Calculated properties

We ran r2SCAN+SOC on Hf3Ti4C7 in R-3m and found that its DOS within ~0.4 eV of E_F is 0.141 states/eV per atom. We ran LDA on a (010)-oriented MgBe2Se3 surface in Cc (film 11.5 angstroms in thickness) (remark: doubtful: it includes the strain energy of another functional's geometry) and found that its surface energy σ is 0.73 J m-2. When rock salt germanium(II) selenide is calculated with r2SCAN+rVV10, the isotropic shear modulus μ (Hill approximation) is 51.30 GPa, the Young's modulus (Voigt–Reuss–Hill average) is 122.7 GPa, the elastic modulus C11 is 188.8 GPa, the elastic modulus C12 is 6.48 GPa, the elastic modulus C44 is 34.20 GPa and the Poisson's ratio (Voigt–Reuss–Hill average) is 0.196. When neutral interstitial N (N(i)) in Fe6GaGe in P-6m2 (24-atom supercell, elemental reference states) is calculated with MACE-MPA-0 (machine-learned potential), the ΔE_f is -0.23 eV. We ran HSE06 on a (100)-oriented PtPd5 surface in C2/m (film 9.0 angstroms in thickness) (remark: doubtful: it includes the strain energy of another functional's geometry) and found that its surface energy σ is 1.38 J m-2. We ran r2SCAN on Ti4NiGaN2 in P-6m2 and found that its a is 2.967 Å, its unit-cell parameter c is 12.95 Å, its crystallographic density D_x is 5.852 g/cc, its avg. NN distance r_NN is 2.227 Å and its shortest nearest-neighbor distance is 2.071 Å. When MnP-type PdGe in Pnma is calculated with SG4, the DOS within ~0.4 eV of E_F is 0.290 states/eV per atom. When Cs4BeP2 in R-3m is calculated with LDA, the electron effective mass m* is 0.34 m0. We ran LDA on Te replacing P (Te(P)) in MgCuPI in Pmm2 (25% Te-doped) and found that its DOS within ~0.4 eV of E_F is 0.376 states/eV per atom. When Ba4HfSn2RuO12 in R-3m is calculated with N12 (remark: doubtful: it includes the strain energy of another functional's geometry), the ΔE_mix vs. R-3m Ba4HfRu3O12 and R-3m Ba4HfSn3O12 is 9.200 meV per atom. When a two-dimensional (2D) nanosheet of TaMoSe4 in Cm (1-layer) is calculated with r2SCAN+D3(BJ), the conduction band minimum below the vacuum level is 5.25 eV. We ran r2SCAN+D3(BJ) on Ag substituting for Se in beta-GaSe in P63/mmc (1 in 16) and found that its a is 3.751 Å, its unit-cell parameter c is 15.85 Å, its ⟨d_NN⟩ (dopant site, 3-fold coordination) is 2.591 Å and its relative change in volume per atom is -1.799 %.